Q: What does GAM give for monoclinic CsO2Cl (space group C2/c, no. 15)?
A: The average ε∞ is 2.324 and the orientationally averaged refractive index in the long-wavelength limit is 1.524.

Task: estimate the PBEsol result for V2W (space group C2/m).
Answer: mass per unit volume 11.43 g/cm^3, average nearest-neighbour interatomic distance 2.576 Å, a-axis lattice constant 9.601 Å, cell parameter along the b axis 3.032 Å, cell length c 6.040 Å and conventional unit cell angle β 109.2 degrees